Simulation summary

- Cu₂GaInO₄ (space group P-3m1, no. 164): SevenNet-l3i5 (machine-learned potential) cell volume per atom 12.7 Å3/atom